Crystal, Space group, System, Functional, Remark, Result
Hf₂ZrTiN₂(010), "Amm2, no. 38", 15.0 Å thick layer, HSE, -, density of states within about 0.2 eV of the Fermi energy 0.468 states/eV per atom
Nb₂CoAl₃, -, "slab model of the (101̄0) surface, roughly 13 angstroms thick, using the ordered phase's crystallographic axes", HSE, -, density of states within about 0.2 eV of the Fermi energy 0.383 states/eV per atom
V₃Al(010), "Cmmm, no. 65", 8.5 Å thick layer, GGA-PBEsol, -, density of states within about 0.2 eV of the Fermi energy 0.935 states/eV per atom
Ca₃PdZn₈(100), "C2/m, no. 12", 13.1 Å thick layer, r²SCAN+D3(BJ)-ATM, -, density of states within about 0.2 eV of the Fermi energy 0.399 states/eV per atom
PdNiP, -, "(100) film, about 14 Å thick (on the ordered crystal's own axes)", GGA-PBEsol, -, density of states within about 0.2 eV of the Fermi energy 0.470 states/eV per atom
ZrTiSb₂(100), "P2₁, no. 4", 11.0 Å thick layer, r²SCAN+SOC, -, density of states within about 0.2 eV of the Fermi energy 0.594 states/eV per atom
RhPt₂Al₃(110), "P4/mmm, no. 123", 10.3 Å thick layer, r²SCAN, -, density of states within about 0.2 eV of the Fermi energy 0.297 states/eV per atom
Mg₂LaZn₂Sn₂, "R3̄m, no. 166", -, r²SCAN, -, density of states within about 0.2 eV of the Fermi energy 0.275 states/eV per atom
BaZn2AlSn, I4mm, "(100) surface, 4.6 Å film", r²SCAN, -, density of states within about 0.2 eV of the Fermi energy 0.488 states/eV per atom
SrCa2Pd2, P4/mbm, "(100) surface, 11.8 Å film", HSE, doubtful, density of states within about 0.2 eV of the Fermi energy 0.327 states/eV per atom
RhSn₄(001), "I4₁/acd, no. 142", 5.8 Å thick layer, HISS, -, density of states within about 0.2 eV of the Fermi energy 0.434 states/eV per atom
VCr2, I4/mmm, -, r²SCAN, -, density of states within about 0.2 eV of the Fermi energy 0.474 states/eV per atom; average vF 5.490 10⁵ m/s